Simulation summary

Within r2SCAN+rVV10, a gain peak (mostly the O-H stretch of weakly hydrogen-bonded OH bonded to Si) in the infrared difference spectrum (after less before, reacting groups only, field normal to the surface, 20 cm-1 line width) of the step Hf-O-H* + SiMe3(NMe2) → Hf-O-SiMe3* + HNMe2 (earlier: HfCl4 binds at O-H and loses Cl as HCl, then H2O replaces the grafted group's Cl with OH, releasing HCl (three times)) on OH-terminated α-cristobalite SiO2(101) with 4.9 single Si-OH groups per nm² (cell area 1.6 nm²) (remark: not checked against measurements; the product may have lower forms) is found to have an IR intensity increase ΔI per cell, as one line of the same peak height of 74 km/mol.